Simulation summary

We ran MGGAC on rock-salt InP (Fm-3m) and found that its density of states within about 0.4 eV of the Fermi level is 0.410 states/eV per atom.

We ran vdW-DF3-opt2 on Ni incorporated on the Au sublattice (site 1 of 3) in Au₅Cu₃ (Cmmm, #65) (on 1 of 20 sublattice sites) and found that its density of states within about 0.4 eV of the Fermi level is 0.330 states/eV per atom.

We ran rVV10 on C incorporated on the N sublattice (next to 6 Sc) in N₄Sc₃Zr (Pm3̄m, #221) (on 1 of 16 sublattice sites) (remark: doubtful) and found that its density of states within about 0.4 eV of the Fermi level is 0.144 states/eV per atom.

We ran HSE on neutral antisite Y on the Pt sublattice (5-fold site) in Al₄Pt₃TiY₂ (P4̄m2, #115) (30-atom supercell) and found that its density of states within about 0.4 eV of the Fermi level is 0.458 states/eV per atom.

When Ga incorporated on the Al sublattice in AlNb₆Pt (Pm3̄, #200) (on 1 of 4 sublattice sites) is calculated with r²SCAN, the density of states within about 0.4 eV of the Fermi level is 1.132 states/eV per atom.

When Cu incorporated on the Pd sublattice (site 3 of 5) in AuMnPd₁₄ (P4/mmm, #123) (on 1 of 28 sublattice sites) is calculated with HSE, the density of states within about 0.4 eV of the Fermi level is 0.554 states/eV per atom, the spin polarisation near the Fermi level is -59.95 % and the largest spin moment on one atom is 4.483 μB.

We ran HSE06+D3(BJ) on a neutral missing S atom (next to 2 Sn and 1 V) in S₄SnV (P2/c, #13) (24-atom supercell) and found that its density of states within about 0.4 eV of the Fermi level is 0.012 states/eV per atom, its net spin moment of the cell is 6 μB and its largest spin moment on one atom is 1.768 μB.

When Yb2Ni4AsP3 (Amm2) is calculated with HISS, the density of states within about 0.4 eV of the Fermi level is 0.300 states/eV per atom and the energy of mixing from YbNi2P2 and YbNi2As2 in the I4/mmm structure is 3.884 meV/atom.